Calculations on a neutral Al vacancy (next to 8 Al, 2 Mo and 2 Ti) in TiMoAl6 in C2/m (24-atom cell, from the pure elements) with r2SCAN meta-GGA yield an E$_{form}$ of 1.92 eV. With SevenNet-0 (machine-learned potential), we obtain for a neutral vacant scandium site (Va$_\text{Sc}$) in ordered Sc$_{0.5}$Al$_{0.5}$N in Pmmm (64-atom supercell under +1.6% (100) biaxial strain ({110} of the parent cubic lattice), pure-element chemical potentials) an E$_{form}$ of 6.29 eV. Calculations on a neutral vacant carbon site (Va$_\text{C}$) in TaNbC in P3m1 (27-site supercell, all Δμ = 0 relative to the elemental phases) with PET-OMAD-S (machine-learned potential) yield an E$_{form}$ of 2.54 eV. Calculations on a neutral vacant strontium site (Va$_\text{Sr}$) in distrontium copper trioxide in Immm (30-site supercell, all Δμ = 0 relative to the elemental phases) with DFT (PBE) yield an E$_{form}$ of 5.61 eV. With PET-OMAD-S (machine-learned potential), we obtain for a neutral N-on-P antisite (site 1 of 3) in Al3NP2 in C222 (24-atom cell, from the pure elements) an E$_{form}$ of -0.57 eV. With DFT (PBEsol), we obtain for a neutral vacant oxygen site (Va$_\text{O}$) in caesium superoxide in I4/mmm (24-atom supercell at -2% equibiaxial strain parallel to (001), Cs-rich growth conditions) an E$_{form}$ of 0.48 eV. With DFT (PBE), we obtain for a neutral S interstitial in CdZnSSe in P3m1 (36-atom cell, from the pure elements) an E$_{form}$ of 1.01 eV. Calculations on a neutral vacant selenium site (Va$_\text{Se}$) (site 2 of 2) in Pt$_{3}$S$_{2}$Se$_{4}$ in P$\bar{3}$m1 (36-site supercell, all Δμ = 0 relative to the elemental phases) with SevenNet-0 (machine-learned potential) (remark: doubtful: it includes the strain energy of another functional's geometry) yield an E$_{form}$ of 0.31 eV. Calculations on the neutral nitrogen self-interstitial (N$_\text{i}$) in trinickel nitride in P6$_{3}$22 (24-atom cell, Ni-rich growth conditions) with MACE-MPA-0 (machine-learned potential) yield an E$_{form}$ of 2.68 eV. Calculations on the neutral scandium self-interstitial (Sc$_\text{i}$) in ScInO$_{3}$ in P6$_{3}$/mmc (30-site supercell, all Δμ = 0 relative to the elemental phases) with DFT (PBEsol) (remark: doubtful) yield an E$_{form}$ of 0.92 eV. With r2SCAN meta-GGA, we obtain for neutral antisite vanadium on the molybdenum sublattice in VMoN$_{2}$ in P6$_{3}$/mmc (32-site supercell, all Δμ = 0 relative to the elemental phases) (remark: doubtful: it includes the strain energy of another functional's geometry) an E$_{form}$ of -1.25 eV. With DFT (PBEsol), we obtain for neutral antisite scandium on the aluminum sublattice (Sc$_\text{Al}$) in ScInAlN$_{3}$ in P3m1 (referenced to the elemental phases, 24 atoms per supercell, biaxial ε$_{∥}$ = -1.5% in (0001)) an E$_{form}$ of -1.25 eV. Calculations on a neutral hydrogen interstitial (H$_\text{i}$) in trigermanium tetranitride in I$\bar{4}$3d (28-atom cell, Ge-rich growth conditions) with LAK (remark: doubtful: it includes the strain energy of another functional's geometry) yield an E$_{form}$ of 2.07 eV. With vdW-DF-cx, we obtain for a neutral Sn-on-Ge antisite (site 5 of 6) in SnGe3 in P3m1 (32-atom cell, Ge-rich) (remark: doubtful: it includes the strain energy of another functional's geometry) an E$_{form}$ of -0.14 eV. Calculations on a neutral vacant strontium site (Va$_\text{Sr}$) in cubic strontium titanium trioxide in Pm$\bar{3}$m (40-site supercell, all Δμ = 0 relative to the elemental phases) with revPBE (remark: doubtful: it includes the strain energy of another functional's geometry) yield an E$_{form}$ of 8.28 eV. With r2SCAN meta-GGA, we obtain for a neutral Co-on-Ni antisite (site 1 of 2) in CoNiSi4 in Imma (24-atom cell, from the pure elements) (remark: doubtful: it includes the strain energy of another functional's geometry) an E$_{form}$ of -0.01 eV. With DFT-LDA, we obtain for neutral antisite ruthenium on the nickel sublattice (Ru$_\text{Ni}$) in RuPd$_{2}$NiGe$_{2}$ in P$\bar{4}$m2 (24-site supercell, all Δμ = 0 relative to the elemental phases) (remark: doubtful: it includes the strain energy of another functional's geometry) an E$_{form}$ of 1.34 eV. With DFT (PBEsol), we obtain for a neutral S-on-W antisite in a sheet of WS2 (36-atom cell, W-rich) an E$_{form}$ of 7.37 eV. With DFT (PBEsol), we obtain for neutral antisite zirconium on the barium sublattice (Zr$_\text{Ba}$) in Ba$_{2}$ZrSnO$_{6}$ in I4/m (30-site supercell, all Δμ = 0 relative to the elemental phases) an E$_{form}$ of 2.12 eV. Calculations on the neutral platinum self-interstitial (Pt$_\text{i}$) in moncheite (platinum ditelluride) (27-atom cell, Te-rich growth conditions) with MACE-MPA-0 (machine-learned potential) (remark: doubtful: it includes the strain energy of another functional's geometry) yield an E$_{form}$ of 2.80 eV. With PET-MAD-S 1.6 (machine-learned potential), we obtain for neutral antisite indium on the gallium sublattice (In$_\text{Ga}$) in InGaNAs in R3m (28-site supercell, all Δμ = 0 relative to the elemental phases) an E$_{form}$ of -0.50 eV. Calculations on a neutral vacant oxygen site (Va$_\text{O}$) (site 3 of 4) in HfWO$_{4}$ in P2$_{1}$ (24-site supercell, all Δμ = 0 relative to the elemental phases) with DFT (PBEsol) yield an E$_{form}$ of 5.30 eV. Calculations on a neutral vacant antimony site (Va$_\text{Sb}$) in B3 aluminium antimonide (32-atom cell, Sb-rich growth conditions) with SevenNet-l3i5 (machine-learned potential) yield an E$_{form}$ of 2.74 eV. Calculations on a neutral Li interstitial in YAl2N3 in Cmc21 (36-atom cell, from the pure elements) with DFT (PBEsol) yield an E$_{form}$ of 1.89 eV. With SevenNet-l3i5+D3(BJ) (machine-learned potential), we obtain for a neutral hydrogen interstitial (H$_\text{i}$) in w-boron nitride (48-atom supercell at +2.4% equibiaxial strain parallel to (0001), B-rich growth conditions) an E$_{form}$ of 1.47 eV. Calculations on neutral antisite nickel on the silicon sublattice (Ni$_\text{Si}$) (next to 2 Co, 4 Si and 2 Ti) in Ti$_{2}$CoNiSi$_{8}$ in Cmmm (24-site supercell, all Δμ = 0 relative to the elemental phases) with SevenNet-l3i5 (machine-learned potential) (remark: doubtful: it relaxed to a cell whose proportions differ from the given one's by over 8%) yield an E$_{form}$ of 0.71 eV. With r2SCAN meta-GGA, we obtain for a neutral oxygen interstitial (O$_\text{i}$) in ordered Hf$_{0.5}$Ti$_{0.5}$Si$_{2}$ in F222 (36-site supercell, all Δμ = 0 relative to the elemental phases) (remark: doubtful: it includes the strain energy of another functional's geometry) an E$_{form}$ of -1.32 eV. With MACE-MPA-0+D3(BJ) (machine-learned potential), we obtain for a neutral vacant aluminum site (Va$_\text{Al}$) in YScAlN$_{3}$ in P3m1 (24-site supercell, all Δμ = 0 relative to the elemental phases) an E$_{form}$ of 7.19 eV. With SevenNet-0 (machine-learned potential), we obtain for a neutral oxygen interstitial (O$_\text{i}$) in β-trisilicon tetranitride (28-atom cell, Si-rich growth conditions) an E$_{form}$ of 2.00 eV. With DFT (PBE), we obtain for neutral antisite arsenic on the aluminum sublattice (As$_\text{Al}$) (next to 4 P) in ordered In$_{0.5}$Al$_{0.5}$P$_{0.75}$As$_{0.25}$ in Amm2 (32-site supercell, all Δμ = 0 relative to the elemental phases) an E$_{form}$ of 2.45 eV. With DFT (PBEsol), we obtain for a neutral copper interstitial (Cu$_\text{i}$) in TeSe in P3$_{2}$21 (24-atom cell, Se-rich growth conditions) (remark: doubtful: it includes the strain energy of another functional's geometry) an E$_{form}$ of 0.93 eV. Calculations on neutral antisite titanium on the nickel sublattice (Ti$_\text{Ni}$) in NiTi$_{2}$ in Fm$\bar{3}$m (24-atom cell, Ni-rich growth conditions) with RPBE (remark: doubtful: it includes the strain energy of another functional's geometry) yield an E$_{form}$ of 2.69 eV.